First-principles data

When Rh(PF3)2(ads) → Rh(PF3)(ads) + PF3(ads) on Rh(100) is calculated with rev-vdW-DF2 (remark: this method missed its lab check; a ligand is bound by another atom than usual; an earlier saddle may be higher), the forward barrier E_a,fwd, referenced to the adsorbed reactant is 0.10 eV.

When the reaction O-H* + Mn(MeCp)(CO)3 → O-Mn(CO)3* + MeCpH (first ligand exchange) on α-cristobalite SiO2(101) surface with a single-silanol density of 4.9 nm⁻² (slab model with a 1.63 nm² lateral cell) is calculated with r2SCAN+rVV10, the q_Bader of the reacting O atom at the TS is -1.45 e, the q_Bader of the reacting H atom at the TS is 0.39 e and the q_Bader of the reacting Mn atom at the TS is 1.17 e.